DFT (r2SCAN) gives orthorhombic cadmium metaborate (Cccm, orthorhombic) a median energy of the optical transitions of 12.90 eV.

DFT (r2SCAN) predicts that tetragonal BaMn2Sn2 (I4/mmm, tetragonal) has a net moment of 0.0 μB/atom.